Calculated properties

formula & space group & method & result \\
\hline
Bi3OBr7 & P3m1 & r2SCAN + spin-orbit coupling & hole-band spin splitting 9 meV; spin splitting of the conduction band 130 meV; conduction band spin splitting parameter αc 0.98 eV Å \\
BaAcAlS4 & P21/m & r2SCAN + spin-orbit coupling & hole-band spin splitting 0.00 meV; spin-splitting coefficient αVB 0.00 eV Å; spin splitting of the conduction band 0.00 meV; conduction band spin splitting parameter αc 0.00 eV Å \\